Calculated properties

formula; space group; system; method; remark; result
zinc-blende InP; F-43m; Be on In's site next to Mg on In's site, charge 0, atom: Mg with 3 P at 2.45 to 2.48 Å, part of the defect; r²SCAN ΔSCF; "such values missed their lab check, which had only other elements; one k-point can split like atoms by about 0.3 eV; the frozen core may make Mg's shifts 10 to 20% too large"; "Mg 2p BE shift referenced to the magnesium-on-indium defect with charge -1 0.98 eV; initial-state contribution to the Mg 2p core-level shift relative to substitutional Mg on the In site in charge state -1 0.96 eV; final-state component of the Mg 2p CLS (vs. Mg_In with q = -1) 0.02 eV"
rutile titanium dioxide; -; Ti-site Mg neighboring Ti-site Al, charge -3, atom: Mg with 6 O at 2.03 to 2.07 Å, part of the defect; HSE06 ΔSCF on r²SCAN geometries; "such values missed their lab check, which had only other elements; the frozen core may make Mg's shifts 10 to 20% too large"; Mg 2p BE shift referenced to the magnesium-on-titanium defect with charge -2 -0.02 eV
C; Fd-3m; Mg on C's site next to Sn on C's site, charge 0, atom: Mg with 9 C at 1.84 to 2.07 Å and 1 Sn at 2.26 Å, part of the defect; r²SCAN ΔSCF; "such values missed their lab check, which had only other elements; one k-point can split like atoms by about 0.3 eV; the frozen core may make Mg's shifts 10 to 20% too large"; "Mg 2p BE shift referenced to the magnesium-on-carbon defect with charge -2 4.96 eV; initial-state contribution to the Mg 2p core-level shift relative to substitutional Mg on the C site in charge state -2 4.88 eV; final-state component of the Mg 2p CLS (vs. Mg_C with q = -2) 0.08 eV"
rock-salt magnesium oxide; -; H in an interstitial position neighboring a missing O atom, charge +1, atom: Mg with 5 O at 2.02 to 2.08 Å, 2.2 Å from the defect; r²SCAN ΔSCF; "such values missed their lab check, which had only other elements; the H fills the vacancy; the frozen core may make Mg's shifts 10 to 20% too large"; "Mg 2p core-electron binding energy shift (ΔCEBE) relative to the pristine lattice 0.59 eV; initial-state term of ΔE_B(Mg 2p) (defective minus perfect crystal) 0.64 eV; final-state contribution to the Mg 2p core-level shift relative to the perfect crystal -0.05 eV"
4H-silicon carbide; P6_3mc, No. 186; Si-site vanadium neighboring Si-site Mg, 4H polytype, charge -1, on the Si site with 4 C at 1.88 to 1.89 Å and the Si site with 4 C at 1.89 to 1.90 Å, atom: Mg with 4 C at 2.07 to 2.14 Å, part of the defect; PBEsol ΔSCF on r²SCAN geometries; "such values missed their lab check, which had only other elements; the frozen core may make Mg's shifts 10 to 20% too large"; Mg 2p BE shift referenced to the magnesium-on-silicon defect with charge -2 0.67 eV
bixbyite indium oxide; -; In-site Sn neighboring In-site Mg, charge 0, on the In site with 6 O at 2.13 to 2.23 Å and the In site with 6 O at 2.18 Å, atom: Mg with 6 O at 2.07 to 2.30 Å, part of the defect; PBEsol ΔSCF on r²SCAN geometries; "such values missed their lab check, which had only other elements; the frozen core may make Mg's shifts 10 to 20% too large"; Mg 2p BE shift referenced to the magnesium-on-indium defect with charge -1 0.48 eV
monoclinic gallium oxide; -; O-site S neighboring Ga-site Mg, charge +3, on the O site with 3 Ga at 1.84 to 1.94 Å and the Ga site with 6 O at 1.94 to 2.07 Å, atom: Mg with 5 O at 1.93 to 2.20 Å and 1 S at 2.50 Å, part of the defect; HSE06 ΔSCF on r²SCAN geometries; "such values missed their lab check, which had only other elements; the frozen core may make Mg's shifts 10 to 20% too large"; Mg 2p BE shift referenced to the magnesium-on-gallium defect with charge -1 2.15 eV